Q: What does HSE06-D3(BJ)//r2SCAN+rVV10 give for the reaction O-H* + MoCl5 → O-MoCl4* + HCl at a full inhibitor layer of acetic acid (bound by AcOH + OH* → C2H3O2* + H2O; 5.6 per nm²), less one molecule per cell, on Cu native-oxide surrogate, Cu2O(100) with 5.6 bridging OH per square nanometer (1.43 nm² cell) (remark: not checked against measurements; the separated products may be too high)?
A: The ΔE_rxn (separated reactants → separated products) is -0.76 eV.

Q: What does r2SCAN on r2SCAN+rVV10 geometries give for the reaction Zr-O + H2 → Zr-H + H-O of one molecule with one Zr-O bond in a-ZrO2 (at one 2.12 Å bond picked as typical, with the attacked Zr bonded to 7 O, and the leaving O to 3 Zr at angles of 107° and 108° to the bond) (remark: the same calculation in r2SCAN+rVV10 missed its lab check on reaction energies; a learned potential made the glass; other bonds change too; the search is unsure in glasses with a metal; the attacked bond doesn't fully break)?
A: The ΔEr with respect to the isolated gas molecule and the empty glass host (exothermic if < 0) is 1.70 eV.

Q: What does optB88-vdW//r2SCAN+rVV10 give for the reaction Ru(tmm)(CO)3 → Ru(tmm)(CO)2* + CO (Ru(tmm)(CO)3 = tricarbonyl(trimethylenemethane)ruthenium) at a full inhibitor layer of 1,3-dimethylimidazol-2-ylidene (bound by IMe + H* → C5H9N2*; 0.7 per nm²) on methylated amorphous SiO2 with 2.8 Si-CH3/nm² and 1.4 OH/nm² (model of SiOCH) (1.45 nm² cell) (remark: not checked against measurements; one patch of a glass that a learned potential made; the slab may have a lower form)?
A: The energy of the adsorbed products relative to the separated reactants is 0.51 eV and the ΔE_rxn (separated reactants → separated products) is 0.78 eV.

Task: estimate the rev-vdW-DF2 result for the dissociation of adsorbed NHN into adsorbed NH and N on Hf/N-terminated HfN(100) (remark: not checked against measurements; the program warned about an electronic state).
Answer: ΔEr (each adsorbed species calculated separately) 0.22 eV

Task: estimate the rev-vdW-DF2 result for N atom transfer from adsorbed CH2N to the Si-terminated CoSi2(111) surface, leaving CH2* (remark: not checked against measurements; the surface itself rearranges).
Answer: ΔEr (each adsorbed species calculated separately) 0.74 eV

Q: What does optB88-vdW//rev-vdW-DF2 give for the reaction PhEt* → cyclo[C(CHCH3)CHCHCHCHCH]* + H* on Mo(111) (PhEt: ethylbenzene) (remark: not checked against measurements)?
A: The ΔEr (each adsorbed species calculated separately) is -0.57 eV.

Q: What does RPBE//rev-vdW-DF2 give for cyclo[CH2CH2CH2CH2CH2CH2CHCH]* → cyclo[CH2CH2CH2CHCH2CH2CHCH]* + H* on Al/Ir-terminated IrAl(110) (remark: not checked against measurements)?
A: The ΔEr (each adsorbed species calculated separately) is 0.93 eV.

Task: estimate the optB88-vdW//rev-vdW-DF2 result for scission of a ring bond in cyclo[C(CHC)CHCHCHCH]*, yielding CHCHC(CHC)CHCH*, on Co(0001) (remark: not checked against measurements).
Answer: ΔEr (each adsorbed species calculated separately) 0.39 eV

Task: estimate the r2SCAN+rVV10 result for the etch step *RuF5 + *F → RuF6(g) (the Ru is an adatom, and takes F from the terrace) on F-covered Ru(0001) (1.0 F atoms per nm² on the terrace) (1.01 nm² cell) (remark: not checked against measurements; the open-shell product is less sure).
Answer: overall reaction energy to the desorbed products 6.49 eV and product desorption energy from the most stable adsorption geometry found 5.06 eV

Task: estimate the r2SCAN+rVV10//rev-vdW-DF2 result for the Langmuir–Hinshelwood step cyclo[C(CH2CH3)(O)CHCHCHCH](a) + O(a) → cyclo[C(CH2CH3)(O)CHCCHCH](a) + OH(a) over Ir(211) (remark: not checked against measurements).
Answer: ΔEr (each adsorbed species calculated separately) 0.72 eV

Task: estimate the r2SCAN+rVV10//rev-vdW-DF2 result for the reaction Ni(CH3N(CH3)CH2CHN(CH3)CH3)Cl2* → NiCl2* + CH3N(CH3)CH2CHN(CH3)CH3* on Si-terminated NiSi2(111) (remark: this method puts whole depositions too far uphill).
Answer: ΔEr (each adsorbed species calculated separately) -1.07 eV

Task: estimate the rev-vdW-DF2 result for O atom transfer from adsorbed MoOI4 to the Si-terminated Mo3Si(110) surface, leaving MoI4* (remark: this method puts whole depositions too far uphill).
Answer: ΔEr (each adsorbed species calculated separately) -0.40 eV

Task: estimate the optB88-vdW//rev-vdW-DF2 result for the elementary step NiI2* → NiI* + I* at the Al/Ni-terminated (110) surface of NiAl (remark: this method puts whole depositions too far uphill).
Answer: ΔEr (each adsorbed species calculated separately) 0.29 eV

Task: estimate the rev-vdW-DF2 result for decomposition of adsorbed CHCHCCHC to adsorbed CHCCHC and adsorbed CH on the Ni(111) surface (remark: not checked against measurements).
Answer: ΔEr (each adsorbed species calculated separately) 0.18 eV

Q: What does rev-vdW-DF2//r2SCAN+rVV10 give for the reaction O-H* + Ru(tmm)(CO)3 → O-Ru(CO)3(tmm·H)* (Ru(tmm)(CO)3 = tricarbonyl(trimethylenemethane)ruthenium) at a full inhibitor layer of (dimethylamino)trimethylsilane (bound by SiMe3(NMe2) + H* → SiC3H9* + C2H7N; 2.0 per nm²) on β-Si3N4(0001) with 6.0 OH and 6.0 NH per nm² (1.50 nm² cell) (remark: not checked against measurements; the slab has a lower form)?
A: The energy of the adsorbed products relative to the separated reactants is 1.97 eV.

Task: estimate the r2SCAN on r2SCAN+rVV10 geometries result for the reaction Si-N + HBr → Si-Br + H-N of one molecule with one Si-N bond in amorphous Si36N22C28H54 (SiCN:H, [H] = 39 at.%) (lowest found in a search over such bonds) (remark: the same calculation in r2SCAN+rVV10 missed its lab check on reaction energies; the glass is a bond-switching model).
Answer: ΔEr with respect to the isolated gas molecule and the empty glass host (exothermic if < 0) -1.38 eV

Task: estimate the optB88-vdW//rev-vdW-DF2 result for the elementary step AlHF* → AlF* + H* at the Al/Rh-terminated (110) surface of RhAl (remark: this method puts whole depositions too far uphill; a bond is so stretched that an adsorbate may be little more than its pieces).
Answer: ΔEr (each adsorbed species calculated separately) -0.14 eV

Task: estimate the r2SCAN+rVV10//rev-vdW-DF2 result for the reaction TiCl4* + AlH2* → AlH2Cl* + TiCl3* on Al-terminated Al3Ti(110) (remark: this method puts whole depositions too far uphill; may include the slab's own magnetism).
Answer: ΔEr (each adsorbed species calculated separately) -0.05 eV

Task: estimate the HSE06-D3(BJ)//r2SCAN+rVV10 result for the reaction Mo(MeCp)(CO)2(NO) → Mo(MeCp)(CO)(NO)* + CO (Mo(MeCp)(CO)2(NO) = dicarbonyl(methylcyclopentadienyl)(nitrosyl)molybdenum) at a full inhibitor layer of (dimethylamino)trimethylsilane (bound by SiMe3(NMe2) + H* → SiC3H9* + C2H7N; 2.7 per nm²) on amorphous Al2O3 with 7.2 OH per nm² (1.11 nm² cell) (remark: not checked against measurements; one patch of a glass that a learned potential made; the slab has a lower form).
Answer: energy of the adsorbed products relative to the separated reactants 1.60 eV and ΔE_rxn (separated reactants → separated products) 1.18 eV

Task: estimate the r2SCAN+rVV10 result for the etch step NF3(g) → 3 F (each on 1 Ti) + N (on 2 Si and 1 Ti) (NF3 breaking its N-F bond) on bare C54-TiSi2(001) (1.57 nm² cell) (remark: not checked against measurements; other bonds change too; the surface is metastable, as it has a lower form).
Answer: energy change from the separated reactants to the product -13.35 eV

Q: What does HSE06-D3(BJ)//r2SCAN+rVV10 give for the reaction AsH2* + H* → AsH* + H2(g) (elimination from an adsorbed fragment; the group's H leaves with the other site's H) at the two atoms of one dimer (Ge-AsH2 and Ge-H) on otherwise H-passivated Si(001)-2×1 surface (2.36 nm² cell) (remark: not checked against measurements; the path's product lies well above the lowest)?
A: The surface reaction energy excluding product desorption is 1.79 eV.

Task: estimate the RPBE//rev-vdW-DF2 result for the reaction Ti(N(CH3)2)(NH2)(Cp)* → Ti(HN(CH3)2)Cp(NH)* on N/Ti-terminated TiN(100) (remark: this method puts whole depositions too far uphill).
Answer: ΔEr (each adsorbed species calculated separately) 0.88 eV

Task: estimate the RPBE//rev-vdW-DF2 result for the elementary step AlClF* → AlCl* + F* on the Al-terminated (110) surface of γ-TiAl (remark: this method puts whole depositions too far uphill).
Answer: ΔEr (each adsorbed species calculated separately) 0.39 eV

Q: What does optB88-vdW//rev-vdW-DF2 give for the reaction Ru(Me-amd)(CO)* → Ru(Me-amd)* + CO* on Ru/Si-terminated CsCl-type RuSi(110) (Me-amd: N,N'-dimethylacetamidinate) (remark: this method puts whole depositions too far uphill)?
A: The ΔEr (each adsorbed species calculated separately) is 0.65 eV.

Task: estimate the optB88-vdW//rev-vdW-DF2 result for the reaction Ru(dmbd)* → Ru* + dmbd* on Al-terminated RuAl(100) (dmbd: 2,3-dimethylbutadiene) (remark: this method puts whole depositions too far uphill).
Answer: ΔEr (each adsorbed species calculated separately) 0.53 eV

Q: What does ωB97M-V//r2SCAN+rVV10 give for the etch step (*Si)2(*SiH)SiF + F(g) → (*Si)2SiF2 + *SiH• (F• breaking the Si-Si dimer bond) on Si(100)-(2×1):H with one H on each dimer atom (1.18 nm² cell) (remark: not checked against measurements)?
A: The energy change from the separated reactants to the product is -3.93 eV.

Task: estimate the optB88-vdW//rev-vdW-DF2 result for SiF3CH3(a) → SiF2CH3(a) + F(a) on the Si-terminated (112) face of the tetragonal polymorph of WSi2 (remark: not checked against measurements).
Answer: ΔEr (each adsorbed species calculated separately) -0.83 eV

Q: What does rev-vdW-DF2 give for CH2OH(a) → CHOH(a) + H(a) on the Si-terminated (112) face of the tetragonal polymorph of MoSi2 (remark: not checked against measurements; the surface itself rearranges)?
A: The ΔEr (each adsorbed species calculated separately) is 0.19 eV.

Task: estimate the optB88-vdW//r2SCAN+rVV10 result for the reaction [C4H9S]* + Hf(NMe2)4 → NMe2* + [C4H9S]Hf(NMe2)3 (Hf(NMe2)4 = tetrakis(dimethylamido)hafnium) at a full inhibitor layer of butanethiol (bound by BuSH + OH* → C4H9S* + H2O; 3.3 per nm²), less one molecule per cell, on amorphous HfO2 surface bearing 6.7 OH groups per nm² (1.19 nm² cell) (remark: not checked against measurements; in the adsorbed product the ligand only bridges to the surface; one patch of a glass that a learned potential made).
Answer: energy of the adsorbed products relative to the separated reactants -1.31 eV

Q: What does optB88-vdW//r2SCAN+rVV10 give for the reaction MoCl5 → MoCl4* + Cl* at a full inhibitor layer of trimethoxy(propyl)silane (bound by Si(nPr)(OMe)3 → SiC6H15O3* + ½ H2; 1.8 per nm²) on Pt (111), bare (1.67 nm² cell) (remark: not checked against measurements; its electronic state is in doubt; the inhibitors move aside, over an unknown barrier)?
A: The energy of the adsorbed products relative to the separated reactants is -1.64 eV.

Q: What does rev-vdW-DF2 give for the step in which adsorbed CH3CNC and adsorbed O react to give adsorbed CH2CNC and adsorbed OH on Rh(111) (remark: not checked against measurements)?
A: The ΔEr (each adsorbed species calculated separately) is 0.24 eV.

Q: What does optB88-vdW//rev-vdW-DF2 give for the reaction CH3CH2CH2C* → CH3CH2CHC* + H* on Si-terminated ZrSi2(021) (axes c < a < b) (remark: not checked against measurements)?
A: The ΔEr (each adsorbed species calculated separately) is 0.05 eV.